First-principles data

DFT (PBE) run on β-germanium(IV) nitride, initialized in the P63 phase (remark: doubtful: it includes the strain energy of another functional's geometry) finished: total energy with respect to the P31c structure = 2.46 meV/atom